Calculated properties

| crystal | space group | system | method | energy of adsorption E_ad of oxygen at the BEEF-vdW level [eV] |
|---|---|---|---|---|
| LaSb | P4/mmm | (112) face | BEEF-vdW, on RPBE's structures | -1.62 |